Computed values

Ba3Ta6Si4O26 in P-62m was studied in r²SCAN, where its heat of formation equals -3.23 eV/atom.
Within r²SCAN, Sc₁₁Ru₄ in Fm3̄m is found to have a calculated band-gap energy of 0.00 eV.
The (130) surface of RbGdCdSe₃ in Cmcm was studied in r²SCAN+rVV10, where its surface energy γ equals 0.46 J/m^2.
Within HSE06, AgCdGaS₃ in Cm is found to have a calculated band-gap energy of 1.54 eV.